Calculated properties

Formula & Symmetry & Theory & Result & experimental value \\
\hline
Na$_3$WH$_8$ & I$\bar{4}$2m & r²SCAN shifted to the HSE06 gap & long-wavelength index of refraction 1.83; electronic part of the relative permittivity (ε$_{el}$) 3.36; optical constant n at 589 nm 1.91; long-wavelength birefringence 0.026; birefringence Δn at 589 nm 0.090; lowest photon energy with direct absorption coefficient α$_{dir}$ ≥ 1 μm⁻¹ 2.74 eV & - \\
BaNiH$_6$ & R$\bar{3}$m & r²SCAN shifted to the HSE06 gap & long-wavelength index of refraction 2.09; electronic part of the relative permittivity (ε$_{el}$) 4.35; optical constant n at 589 nm 2.20; long-wavelength birefringence 0.022; birefringence Δn at 589 nm 0.032; Abbe number 12 & - \\
MgCuO2 & I4_1/amd & r²SCAN shifted to the HSE06 gap & long-wavelength index of refraction 1.96; electronic part of the relative permittivity (ε$_{el}$) 3.84; optical constant n at 589 nm 2.02; long-wavelength birefringence 0.199; birefringence Δn at 589 nm 0.233; Abbe number 22 & - \\
C$_{11}$H$_{15}$N$_3$O$_5$ & P$\bar{1}$ & r²SCAN+rVV10 shifted to the HSE06 gap & long-wavelength index of refraction 1.67; electronic part of the relative permittivity (ε$_{el}$) 2.80; optical constant n at 589 nm 1.70; long-wavelength birefringence 0.226; birefringence Δn at 589 nm 0.250; Abbe number 33 & - \\
Rb$_3$PbZn$_2$F$_9$ & P$\bar{3}$m1 & r²SCAN shifted to the HSE06 gap & long-wavelength index of refraction 1.58; electronic part of the relative permittivity (ε$_{el}$) 2.50; optical constant n at 589 nm 1.60; long-wavelength birefringence 0.006; birefringence Δn at 589 nm 0.005; Abbe number 49 & - \\
Rb$_2$SnF$_8$ & C2/m & r²SCAN shifted to the HSE06 gap & long-wavelength index of refraction 1.40; electronic part of the relative permittivity (ε$_{el}$) 1.95; optical constant n at 589 nm 1.40; long-wavelength birefringence 0.091; birefringence Δn at 589 nm 0.099; Abbe number 76 & - \\
Cs$_2$AsTe$_3$ & P2$_1$/c & r²SCAN+rVV10 shifted to the HSE06 gap & long-wavelength index of refraction 2.70; electronic part of the relative permittivity (ε$_{el}$) 7.29; optical constant n at 589 nm 2.87; long-wavelength birefringence 0.689; birefringence Δn at 589 nm 0.959; lowest photon energy with direct absorption coefficient α$_{dir}$ ≥ 1 μm⁻¹ 1.59 eV & - \\
Cs$_2$CaMgAs$_2$ & Ibam & r²SCAN+rVV10 shifted to the HSE06 gap & long-wavelength index of refraction 2.47; electronic part of the relative permittivity (ε$_{el}$) 6.09; optical constant n at 589 nm 2.77; long-wavelength birefringence 0.036; birefringence Δn at 589 nm 0.075; lowest photon energy with direct absorption coefficient α$_{dir}$ ≥ 1 μm⁻¹ 2.46 eV & - \\
alluaudite NaMnFe$_2$(PO$_4$)$_3$ & - & r²SCAN+U shifted to the HSE06 gap & long-wavelength index of refraction 1.80; electronic part of the relative permittivity (ε$_{el}$) 3.23; optical constant n at 589 nm 1.86; long-wavelength birefringence 0.072; birefringence Δn at 589 nm 0.113; lowest photon energy with direct absorption coefficient α$_{dir}$ ≥ 1 μm⁻¹ 2.76 eV & refractive index = 1.782 (alluaudite, at 589 nm, least principal value, natural sample, Fe/Mn = 2.29) \\
MgTeF$_6$ & R$\bar{3}$ & r²SCAN shifted to the HSE06 gap & long-wavelength index of refraction 1.62; electronic part of the relative permittivity (ε$_{el}$) 2.62; optical constant n at 589 nm 1.65; long-wavelength birefringence 0.000; birefringence Δn at 589 nm 0.000; Abbe number 31 & - \\
murdochite-type Ni6MnO8 & Fm-3m & r²SCAN+U shifted to the HSE06 gap & long-wavelength index of refraction 2.23; electronic part of the relative permittivity (ε$_{el}$) 4.97; optical constant n at 589 nm 2.32; Abbe number 19; lowest photon energy with direct absorption coefficient α$_{dir}$ ≥ 1 μm⁻¹ 3.70 eV; calculated E$_{onset}$ − E$_g$ 0.29 eV & - \\
RbBiSeS & R3m & r²SCAN shifted to the HSE06 gap + spin-orbit coupling & long-wavelength index of refraction 2.97; electronic part of the relative permittivity (ε$_{el}$) 8.83; optical constant n at 589 nm 3.85; long-wavelength birefringence 0.317; birefringence Δn at 589 nm 0.924; lowest photon energy with direct absorption coefficient α$_{dir}$ ≥ 1 μm⁻¹ 1.74 eV & - \\